Calculated properties

Al₂Ga₄N₅Sb (P3m1, No. 156)
functional: r2SCAN
DOS near EF (about ±0.4 eV): 0.089 states/eV per atom

FeW₃ (R3̄m, No. 166)
functional: PBEsol
DOS near EF (about ±0.4 eV): 0.682 states/eV per atom
isotropic shear modulus μ (Hill approximation): 119.3 GPa
isotropic Young's modulus in the Voigt–Reuss–Hill (VRH) scheme: 314.2 GPa
single-crystal elastic constant C11: 461.5 GPa
single-crystal elastic constant C12: 212.7 GPa
single-crystal elastic constant C13: 186.7 GPa

SnZnCu₂S₂TeSe (Cm, No. 8)
functional: r2SCAN
maximum phonon frequency at Γ (simulation cell): 302.2 1/cm
enthalpy of mixing ΔH_mix from the Fmm2 end members Cu₂ZnSnS₂Se₂ and Cu₂ZnSnS₂Te₂: 2.066 meV atom⁻¹

AlNiRuTi (F4̄3m, No. 216)
functional: PET-OMat-S (machine-learned potential)
isotropic shear modulus μ (Hill approximation): 52.77 GPa
isotropic Young's modulus in the Voigt–Reuss–Hill (VRH) scheme: 144.6 GPa
single-crystal elastic constant C11: 210.9 GPa
single-crystal elastic constant C12: 172.4 GPa
single-crystal elastic constant C44: 100.7 GPa
Poisson's ratio from the Hill-averaged bulk and shear moduli: 0.370

wurtzite CdSe (P63mc), -1% biaxial strain in the (10-10) plane
functional: r2SCAN
remark: without LO-TO splitting
maximum zone-center phonon frequency (no LO-TO splitting): 187 1/cm

CdMgTeS (Cm, No. 8)
functional: LDA
enthalpy of mixing ΔH_mix from the Cm end members MgCdS₂ and MgCdTe₂: 9.183 meV atom⁻¹

CrB-type ScSi (Cmcm), -2% uniaxial strain along [010]
functional: HSE06
DOS near EF (about ±0.2 eV): 0.405 states/eV per atom
⟨vF⟩: 5.604 10⁵ m/s
ΔE vs. the undeformed cell: 5.649 meV atom⁻¹
σ_uniaxial (tensile > 0): -5.149 GPa

Ag₃Cl₂At (Imm2, No. 44)
functional: PBEsol+SOC
theoretical electronic band gap: 0.41 eV

CdMgRb₂F₆ (Fm3̄m, No. 225)
functional: PET-MAD-S 1.6 (machine-learned potential)
isotropic shear modulus μ (Hill approximation): 33.19 GPa
isotropic Young's modulus in the Voigt–Reuss–Hill (VRH) scheme: 85.65 GPa
single-crystal elastic constant C11: 123.5 GPa
single-crystal elastic constant C12: 40.44 GPa
single-crystal elastic constant C44: 28.56 GPa
Poisson's ratio from the Hill-averaged bulk and shear moduli: 0.290

Ba2ZrPbO6 (I4/m)
functional: HSE06+BSE
refractive index n at 589 nm with electron-hole interaction: 2.282

AlB₃PAs₃ (Pm, No. 6)
functional: PET-OMat-S (machine-learned potential)
bulk modulus B0: 109 GPa

ScHfN2 (P63/mmc)
functional: MACE-MPA-0 (machine-learned potential)
atomic volume: 11.7 Å³/atom

Bi₃Zn₃MgCs (Pmm2, No. 25)
functional: r2SCAN
theoretical density: 6.620 g/cm3
⟨dNN⟩: 2.958 Å
cell parameter a: 4.586 Å
cell parameter along the b axis: 4.621 Å
c-axis length: 11.60 Å
mean first-shell distance at the Bi site: 2.867 Å

CuBC₄N₄ (P4̄3m, No. 215)
functional: BLYP+U
relative permittivity εr (electronic contribution, averaged over directions): 2.807
n_avg (long-wavelength limit, mean over directions): 1.675
extraordinary minus ordinary refractive index: 0.000

FeSi-type RuSi, -1.5% [001] uniaxial strain
functional: PBEsol
remark: without LO-TO splitting
maximum zone-center phonon frequency (no LO-TO splitting): 451 1/cm

In₂Au (I4/mcm, No. 140)
functional: r2SCAN
remark: without LO-TO splitting
maximum zone-center phonon frequency (no LO-TO splitting): 145 1/cm

Zn₃HgS₃Te (R3m, No. 160)
functional: PBEsol
remark: without LO-TO splitting
maximum zone-center phonon frequency (no LO-TO splitting): 320 1/cm

AuGeBi (P3m1)
functional: r2SCAN
enthalpy of formation: 0.13 eV/atom

B2 AlPd, under biaxial strain of +2.4% in the (001) plane
functional: HISS
remark: doubtful: the k-mesh, or the interpolation on it, may be too coarse
atomic volume: 14.5 Å³/atom

ZnCaGeS₄ (I4̄, No. 82)
functional: HSE06
atomic volume: 22.5 Å³/atom

InCuNi₂ (I4/mmm, No. 139)
functional: r2SCAN
enthalpy of formation: -0.06 eV/atom

ordered Ba₀.₂₅Ca₀.₇₅Se (P4/mmm, No. 123), under an applied pressure of 8 GPa
functional: DD-RSH-CAM
theoretical minimum vertical band gap: 3.014 eV

HgCuAgGeS₄ (I4̄, No. 82)
functional: PET-MAD-S 1.6 (machine-learned potential)
remark: without LO-TO splitting
maximum zone-center phonon frequency (no LO-TO splitting): 348 1/cm

HfTaNbC3 (Imm2)
functional: r2SCAN
DOS near EF (about ±0.2 eV): 0.279 states/eV per atom